{"formula": "Y3ScIn4", "sg": "P4/mmm, no. 123", "case": "In_Y⁰ (8-fold site), 32-atom supercell", "xc": "PBEsol", "density of states within about 0.4 eV of the Fermi energy [states/eV per atom]": 0.667}
{"formula": "La3GeSe2", "sg": "Immm", "case": "neutral La interstitial, 30-atom cell", "xc": "PBEsol", "density of states within about 0.4 eV of the Fermi energy [states/eV per atom]": 0.484}
{"formula": "Mg9LaRh3", "sg": "P-1", "case": "neutral Rh vacancy (next to 10 Mg), 26-atom cell", "xc": "MS-B86bl", "density of states within about 0.4 eV of the Fermi energy [states/eV per atom]": 0.614}
{"formula": "Hf2V3Co", "sg": "R-3m, no. 166", "case": "Va_Hf⁰, 24-atom supercell", "xc": "BEEF-vdW", "density of states within about 0.4 eV of the Fermi energy [states/eV per atom]": 1.323}
{"formula": "alpha-diplatinum silicide", "case": "Re_Pt, 1/16 substitution", "xc": "HSE12", "density of states within about 0.4 eV of the Fermi energy [states/eV per atom]": 0.139}
{"formula": "TaNi4Cu", "sg": "F-43m, no. 216", "case": "C_i⁰, 24-atom supercell", "xc": "r2SCAN+SOC", "density of states within about 0.4 eV of the Fermi energy [states/eV per atom]": 0.657}
{"formula": "TiAu4Zn3", "sg": "P4/mmm, no. 123", "case": "Ni_Au, 1/16 substitution", "xc": "PBEsol", "density of states within about 0.4 eV of the Fermi energy [states/eV per atom]": 0.501}
{"formula": "NiAl5", "sg": "I4/mcm, no. 140", "case": "Va_Ni⁰, 48-atom supercell", "xc": "TM", "density of states within about 0.4 eV of the Fermi energy [states/eV per atom]": 0.313}
{"formula": "Sr4Nb3O10", "sg": "I4/mmm, no. 139", "xc": "HSE12", "density of states within about 0.4 eV of the Fermi energy [states/eV per atom]": 0.174}
{"formula": "Zr2AuAl2", "sg": "C2/m, no. 12", "case": "Ga_Au, 1/6 substitution", "xc": "OFR2", "density of states within about 0.4 eV of the Fermi energy [states/eV per atom]": 0.600}
{"formula": "Ba7Al13", "sg": "P-3m1", "xc": "r2SCAN+SOC", "density of states within about 0.4 eV of the Fermi energy [states/eV per atom]": 0.433}
{"formula": "FeRh4CuGa2", "sg": "P4/mmm, no. 123", "xc": "r²SCAN", "density of states within about 0.4 eV of the Fermi energy [states/eV per atom]": 0.461, "spin polarization P close to the Fermi level [%]": -23.19, "maximum local spin moment [μB]": 3.451}